Calculated properties

Within r2SCAN ΔSCF, a Zn-on-Ga antisite defect (Zn_Ga) in InGaZnO4 in P2/m, monoclinic (Ga and Zn ordered in rows, charge -1, atom: Zn with 5 O at 1.98 to 2.33 Å, part of the defect) (remark: such values missed their lab check, which had only other elements) is found to have a core-level Zn 2p binding-energy shift (relative to the perfect crystal) of -0.58 eV, an initial-state part of the Zn 2p shift (relative to the perfect crystal) of -0.58 eV and a final-state (screening) part of the Zn 2p shift (relative to the perfect crystal) of 0.00 eV. A Zn atom (neighbours O at 1.91, 2.02, 2.02 and 2.08 Å; nearest metal In at 3.10 Å; 2.41 Å from the defect) at interstitial H (charge +1; as a hydroxyl; nearest metals Zn at 2.4 Å, In at 2.6 Å, Zn at 2.6 Å, Ga at 2.7 Å and In at 2.8 Å) in non-crystalline In–Ga–Zn oxide with [In]:[Ga]:[Zn] = 2:1:1 was studied in HSE06 ΔSCF on r2SCAN geometries (remark: not checked against measurements; a learned potential made the glass; includes a lasting rearrangement of the glass; without the cell's charged background, about 0.2 eV higher per unit of positive charge), where its core-level Zn 2p binding-energy shift (relative to its element's mean in the defect-free film) equals 0.39 eV.